{"compound": "CH₃CH(CH₃)OH on PF₃/Rh(111) at a precoverage of 3.0 PF₃/nm²", "system": "surface cell area 1.01 nm²", "method": "rev-vdW-DF2", "nearest-neighbour O_ads–Rh_surf distance [Å]": 2.22, "r(C–C) within the adsorbate [Å]": 1.51, "d(C–O) in the adsorbate [Å]": 1.48}